Simulation summary

When PtPdSe₂S₂ [P-1] (-3% uniaxial strain parallel to [001]) is calculated with rev-vdW-DF2, the lattice parameter along the a axis is 5.623 angstrom, the lattice constant b is 5.728 angstrom, the c-axis lattice parameter is 7.685 angstrom, the density ρ is 7.031 g cm⁻³, the average distance from each atom to its closest neighbor is 2.311 angstrom and the shortest S nearest-neighbour distance is 2.129 angstrom.
We ran LDA on SnSiO₄ [F-43m] and found that its softest optical mode frequency at q = 0 (negative if unstable) is -140.6 1/cm.
When delta-AuSn [P63/mmc] (+3% shear strain between [0001] and [11-20]) is calculated with PBEsol, the softest optical mode frequency at q = 0 (negative if unstable) is 53.16 1/cm.
We ran r2SCAN on TaNb₃P₄ [Pmm2] (remark: doubtful: it includes the strain energy of another functional's geometry) and found that its E_f is -0.83 eV/atom.
We ran PBEsol on D022 NbGa₃ and found that its D(E) averaged from about 0.2 eV below to about 0.2 eV above EF is 0.157 states/eV per atom and its ⟨vF⟩ is 3.515 10⁵ m/s.
We ran Stillinger-Weber (force field) on a nanosheet of WSSe (both in-plane lattice constants changed by -1.6%) and found that its total energy per atom referenced to zero strain is 7.427 meV/atom and its mean normal membrane stress (tension positive) is -2.589 N/m.
We ran PBE on Al₃PAs₂ [P3m1] and found that its density ρ is 3.204 g cm⁻³, its average distance from each atom to its closest neighbor is 2.431 angstrom, its lattice parameter along the a axis is 3.999 angstrom, its c-axis lattice parameter is 9.798 angstrom and its average distance from the Al site to its 4 nearest neighbors is 2.449 angstrom.
We ran LDA on Mg₄CaO₅ [Immm] and found that its softest optical mode frequency at q = 0 (negative if unstable) is 154.0 1/cm.
We ran PBE+U on Ca2VO3F [P4/nmm] and found that its E_f is -3.17 eV/atom.
We ran SevenNet-l3i5 (machine-learned potential) on Ti2MoWCN [Imm2] (+0.5% biaxial strain in the (001) plane) and found that its total energy per atom referenced to zero strain is 0.820 meV/atom and its average in-plane stress (tensile positive) is 2.073 GPa.
When BiSbTe₃ [R3m] is calculated with PBE+D3(BJ), the average volume per atom is 32.5 Å3/atom.
When WMoIrAg [Pmm2] is calculated with PBE, the D(E) averaged from about 0.2 eV below to about 0.2 eV above EF is 0.671 states/eV per atom and the ⟨vF⟩ is 4.004 10⁵ m/s.
We ran PBEsol on HfNbN₂ [P4/mmm] (-1% uniaxial strain parallel to [100]) and found that its calculated band gap Eg is 0.00 eV.
When Si₅Ge₇ [P3] is calculated with GFN1-xTB (tight binding) (remark: without LO-TO splitting), the ω_max(Γ) is 407 1/cm.
We ran LDA on FeNbSe₄ [P-6m2] (+1.5% uniaxial strain parallel to [11-20]) and found that its net magnetization is 0.24 Bohr magnetons per atom.
We ran MACE-MPA-0 (machine-learned potential) on W₂RuFe₃ [Ama2] (under biaxial strain of +1% in the (010) plane) and found that its total energy per atom referenced to zero strain is 3.101 meV/atom and its average in-plane stress (tensile positive) is 3.763 GPa.